CaLaMgZn in P4mm
functional: DFT (r2SCAN)
volume-specific absorption cross-section σ_abs/V of a small sphere in H₂O (400–700 nm): 24 μm²/μm³
volume-specific absorption cross-section σ_abs/V of a small sphere in H₂O (700–1350 nm): 5.7 μm²/μm³

CuRhScZn in I-4m2
functional: DFT (r2SCAN)
volume-specific absorption cross-section σ_abs/V of a small sphere in H₂O (400–700 nm): 15 μm²/μm³
volume-specific absorption cross-section σ_abs/V of a small sphere in H₂O (700–1350 nm): 5.8 μm²/μm³

Hf3Cu4Ge4 in Immm
functional: DFT (r2SCAN)
volume-specific absorption cross-section σ_abs/V of a small sphere in H₂O (400–700 nm): 10 μm²/μm³
volume-specific absorption cross-section σ_abs/V of a small sphere in H₂O (700–1350 nm): 5.8 μm²/μm³

GeLaNiSi2 in I4mm
functional: DFT (r2SCAN)
volume-specific absorption cross-section σ_abs/V of a small sphere in H₂O (400–700 nm): 12 μm²/μm³
volume-specific absorption cross-section σ_abs/V of a small sphere in H₂O (700–1350 nm): 4.2 μm²/μm³

ErRhSi in Pnma
functional: DFT (r2SCAN)
volume-specific absorption cross-section σ_abs/V of a small sphere in H₂O (400–700 nm): 15 μm²/μm³
volume-specific absorption cross-section σ_abs/V of a small sphere in H₂O (700–1350 nm): 6.5 μm²/μm³

LaYC4 in C2/m
functional: DFT (r2SCAN)
volume-specific absorption cross-section σ_abs/V of a small sphere in H₂O (400–700 nm): 65 μm²/μm³
volume-specific absorption cross-section σ_abs/V of a small sphere in H₂O (700–1350 nm): 3.3 μm²/μm³

AlBaPd2 in R-3m
functional: DFT (r2SCAN)
volume-specific absorption cross-section σ_abs/V of a small sphere in H₂O (400–700 nm): 28 μm²/μm³
volume-specific absorption cross-section σ_abs/V of a small sphere in H₂O (700–1350 nm): 5.6 μm²/μm³

Au3Y3Zn8 in C2/m
functional: DFT (r2SCAN)
volume-specific absorption cross-section σ_abs/V of a small sphere in H₂O (400–700 nm): 20 μm²/μm³
volume-specific absorption cross-section σ_abs/V of a small sphere in H₂O (700–1350 nm): 4.1 μm²/μm³

Ru2Si in Cm
functional: DFT (r2SCAN)
volume-specific absorption cross-section σ_abs/V of a small sphere in H₂O (400–700 nm): 10 μm²/μm³
volume-specific absorption cross-section σ_abs/V of a small sphere in H₂O (700–1350 nm): 3.7 μm²/μm³

Pd6PtBi2 in C2/m
functional: DFT (r2SCAN)
volume-specific absorption cross-section σ_abs/V of a small sphere in H₂O (400–700 nm): 16 μm²/μm³
volume-specific absorption cross-section σ_abs/V of a small sphere in H₂O (700–1350 nm): 4.4 μm²/μm³

AuNa2Sb2 in C2/m
functional: r2SCAN+rVV10
volume-specific absorption cross-section σ_abs/V of a small sphere in H₂O (400–700 nm): 13 μm²/μm³
volume-specific absorption cross-section σ_abs/V of a small sphere in H₂O (700–1350 nm): 9.1 μm²/μm³

Ce2EuF4S2 in I4/mmm
functional: DFT (r2SCAN)
volume-specific absorption cross-section σ_abs/V of a small sphere in H₂O (400–700 nm): 1.8 μm²/μm³
volume-specific absorption cross-section σ_abs/V of a small sphere in H₂O (700–1350 nm): 2.2 μm²/μm³